Crystal, Space group, System, Method, Remark, Result, experimental value
Ge3Si2C, No. 156, "neutral V_Ge defect (next to 3 Ge and 1 Si), 24-atom host supercell", DFT-LDA, doubtful, density of states within about 0.4 eV of the Fermi level 0.244 states/eV per atom, -
MoAl2, Cmmm, "(010) surface, 6.1 Å film", PW91, -, density of states within about 0.2 eV of the Fermi level 0.867 states/eV per atom, -
Al3P2As, No. 44, "(010)-oriented surface, 11.8 Å slab", WC, doubtful: it includes the strain energy of another functional's geometry, surface energy 0.98 J/m², -
CoNiB, No. 69, -, SevenNet-l3i5 (machine-learned potential), without LO-TO splitting, highest zone-center phonon 539 cm⁻¹, -
ordered In0.75Ga0.25S, No. 6, -, DFT (PBEsol), -, density 5.063 g/cm³; mean distance to the nearest neighbour 2.455 Å; lattice constant a 4.419 Å; lattice constant b 3.861 Å; lattice constant c 10.43 Å; β of the conventional cell 90.33 °, -
KSnAs, -, "(10-10) film, about 7 Å thick, with Bi for the outermost As", DFT (PBEsol), doubtful, density of states within about 0.2 eV of the Fermi level 0.515 states/eV per atom, -
lautite (CuAsS), No. 62, "neutral V_S defect, vs. pure elements, 24 atoms/cell", DFT (PBEsol), -, formation energy 2.04 eV, -
InGa3O6, Cm, "Si substituting for Ga (site 2 of 3), 16.7% Si", DFT (PBE), -, lattice constant a 12.88 Å; lattice constant b 3.186 Å; lattice constant c 5.969 Å; mean distance from the doped site to its 4 nearest neighbours 1.672 Å; change in volume per atom 0.823 %, -
ordered In0.5Ga0.5N, No. 122, "(110)-oriented surface, 3.4 Å slab", DFT (PBE), -, electron affinity 4.12 eV, -
ordered Ta0.5Nb0.5P, No. 7, "(010)-oriented surface, 14.1 Å slab", WC, -, work function 3.96 eV, -
W4Ge3Si5, Amm2, -, DFT (PBEsol), -, density of states within about 0.4 eV of the Fermi level 0.173 states/eV per atom, -
In3As2Sb, No. 22, -, DFT (PBEsol), -, calculated band gap 0.00 eV, -
monoclinic digallium trisulfide, -, -, MACE-MPA-0 (machine-learned potential), -, formation energy -0.68 eV per atom, formation enthalpy -122.8 kcal/mol (298 K)
ordered Ge0.3Si0.7, No. 44, -, DFT (PBE), -, calculated widest gap near the Fermi level 0.463 eV; calculated gap between filled and empty levels 0.463 eV, "Ge0.3Si0.7 (alloy, amorphous): optical gap 1.55 eV (film, hydrogenated (a-Si1-xGex:H), glow discharge)"
Ga5BAs6, No. 25, "Sb_As defect (site 4 of 4), 1 out of 12", DFT (PBEsol), -, lattice constant a 3.930 Å; lattice constant b 11.88 Å; lattice constant c 5.569 Å; mean distance from the doped site to its 4 nearest neighbours 2.579 Å; change in volume per atom 1.950 %, -
Se (elemental selenium), No. 152, "neutral Cu_i defect, 27-atom host supercell", PBE+D3(BJ), -, largest shift of a host atom 0.450 Å, -
W2MoSi6, No. 21, -, DFT (PBEsol), -, volume 13.3 Å³ per atom, -
TiWCr2C2, No. 99, "(110)-oriented surface, 4.3 Å slab", DFT (PBEsol), doubtful, mean distance to the nearest neighbour 1.983 Å; distance between the film's outermost nuclei 2.408 Å; shortest distance between two atoms 1.927 Å, -
orthorhombic perovskite lanthanum scandium oxide, -, -, DFT (PBEsol), -, formation energy -3.61 eV per atom, -
BaSrHfTiO6, No. 47, -, DFT (PBE), doubtful: the cell and its end members may not have kept one structure, energy of mixing from BaSrHf2O6 and BaSrTi2O6 in the Cmmm structure 11.51 meV/atom, -
Nb4CP3, No. 156, "neutral V_Nb defect (site 7 of 8), vs. pure elements, 48 atoms/cell", MACE-MPA-0 (machine-learned potential), -, formation energy 2.14 eV, -
NbZrCN, No. 156, -, DFT (PBE), -, elastic constant C33 545.1 GPa; elastic constant C44 108.7 GPa, -
Heusler LuAu2In, -, "Pb_In defect, 1 out of 8", r2SCAN meta-GGA, -, density of states within about 0.4 eV of the Fermi level 0.336 states/eV per atom, -
LaRhIn5, No. 123, "Hg_In defect (12-fold site), 1 out of 20", DFT (PBEsol), -, density of states within about 0.4 eV of the Fermi level 0.356 states/eV per atom, -